First-principles data

| Crystal | Space group | Case | Functional | Remark | Result |
|---|---|---|---|---|---|
| α-quartz SiO<sub>2</sub>(10-10) with a vicinal silanol density of 7.6 nm⁻² | - | etch step (*O)3SiF + HF(g) → (*O)2SiF2 + *OH (HF breaking the Si-O back bond, with a neighbouring group of the surface as the proton's relay), cell area 1.31 nm² | r²SCAN+rVV10 | charges from the smooth valence density | Bader charge of the reacting Si atom at the transition state 3.27 e; Bader charge of the reacting F atom at the transition state -0.84 e |
| amorphous indium gallium oxide with an atomic In:Ga ratio of 1:2 | - | O atom (bonded to 1 In and 2 Ga; 3.05 Å from the defect) at an O vacancy (charge 0; the missing O was bonded to 3 Ga; nearest metals Ga at 1.6 Å, Ga at 2.0 Å, Ga at 2.1 Å, In at 3.3 Å and Ga at 3.4 Å) | HSE06 on r²SCAN geometries | such values missed their lab check; a learned potential made the glass; includes a lasting rearrangement of the glass | quadrupole coupling C_Q of ¹⁷O 5.59 MHz |
| 4H-SiC | - | Pd incorporated on the C sublattice, 4H structure, h site of the C sublattice, 1e20 uncharged defects per cm³, single-mode RTA at 300 K | HSE06 (partly with r²SCAN force constants) + T-matrix and Boltzmann transport | the same calculation in r2SCAN missed its lab check; from a small supercell, whose images affect the defect strongly | phonon frequency (below which 50% of the heat is carried) 2.4 THz; phonon mean free path (below which 50% of the heat is carried) 750 nm |
| C dangling bond (backed by three C) with added H near the interface of SiO2 on diamond(111) | - | 0.9 Å into the diamond from interface 1 | HSE06 | one site in one model | net spin moment (charge state 0) 0.00 μB |
| an O vacancy in amorphous In-Ga-Zn oxide (In:Ga:Zn = 1:3:6) | - | - | HISS | a learned potential made the glass; not checked against measurements | standard deviation over sites of the lowest single-hop barrier (charge +2, the vacancy moves) 0.32 eV |
| wurtzite ZnO | P6<sub>3</sub>mc | Al incorporated on the Zn sublattice, charge +1, C3v symmetry, local vibrational mode: the highest of 5, 2-fold degenerate | HSE06 at r²SCAN's lattice | its lab check passed, but had no case like this | harmonic wavenumber 699 cm-1 |
| La<sub>2</sub>O<sub>3</sub>(0001) (hexagonal, hydroxylated, 10.0 OH/nm²) | - | surface O atom (bonded to 3 La, and to Mo of the adsorbate; 0.8 Å below the adsorbate-free surface's top heavy atom) beside intact adsorbed MoO2Cl2, coverage = 0.83/nm2 | r²SCAN on r²SCAN+rVV10 geometries | one of several forms of this termination; the surface is metastable, as it has a lower form; partly dissociated, with a bond stretched by over 18%; a bond of the surface opens; a little less sure, as it converged slowly | Bader charge of O (with the core hole, counting its charge) -0.76 e |
| amorphous mixed oxide of indium, gallium and zinc in the atomic proportions 3:2:1 | - | Ga atom (bonded to 5 O; 2.96 Å from the defect) at interstitial H (charge -1; as a hydroxyl; nearest metals In at 2.6 Å, In at 2.6 Å, Ga at 2.7 Å, In at 2.7 Å and Ga at 3.0 Å) | HSE06 on r²SCAN geometries | such values missed their lab check; a learned potential made the glass; it may ionize in a larger cell; metals trap two of the electrons, and in HSE06 such forms are almost never as stable as charge +1 | quadrupole coupling C_Q of ⁷¹Ga -16.9 MHz |